Q: What does DFT (r2SCAN) give for one additional Cl atom incorporated in an amorphous Ti42C17N41 matrix (most stable site in one supercell, with Ti atoms at 2.36, 2.37 and 2.44 Å) (remark: a most stable site has a host atom moved to another place, and a lower one may have been missed; a learned potential made the glass)?
A: The vibrational frequency of Cl in the fixed host (lowest of three modes) is 178 cm⁻¹, the vibrational frequency of Cl in the fixed host (middle of three modes) is 296 cm⁻¹ and the vibrational frequency of Cl in the fixed host (highest of three modes) is 352 cm⁻¹.